formula & space group & system & functional & tensile surface stress averaged over directions [N/m] \\
\hline
Ba$_{2}$PdAs$_{2}$ (001) & C2/m, #12 & outermost layer Ba, subsurface As and Pd & r²SCAN+rVV10 & 0.5 \\